Calculated properties

At the DFT-PBEsol level, Al7N2P3As2 in #44 (uniaxially strained by +2% along [001]) shows a volume of 17.6 Å³/atom.

According to PET-OMat-S (machine-learned potential), MgCdSSe in #160 has a volume of 26.5 Å³/atom.